Simulation summary

compound, space group, system, theory, remark, substitutional energy [eV]
fluorite CaF2, -, "Ca-site Mn, 1/8 substitution", GGA-PBEsol, -, 5.41
rhombohedral C3 Ga2 Ta5, R-3m, "Ga-site Li, 1/8 substitution", PET-OMat-S (machine-learned potential), -, 1.15
Ca2Ag3AlSn4, C222, "Pb substituting for Sn (site 3 of 3), 1 in 12", GGA-PBEsol, -, 0.57
orthorhombic Mg1 O4 V2, Imma, "Mg-site Sb, 1/4 substitution", r²SCAN, -, 6.58
orthorhombic Ga1 La4 Sn3, Pmm2, "Ga-site Pb, 1/4 substitution", r²SCAN, -, -0.25
Ta2O5, Cmmm, "Ag substituting for Ta, 1 in 8", HSE, doubtful: it includes the strain energy of another functional's geometry, 15.97
LaRhAgGa2, Cmme, "Li substituting for Ag, 1 in 6", GGA-PBEsol, -, 0.16
TmNi4Au, F-43m, "Cd substituting for Au, 1 in 4", GGA-PBEsol, "doubtful: the cells may be in different spin or electronic states, so their differences needn't come from the stated change", -0.15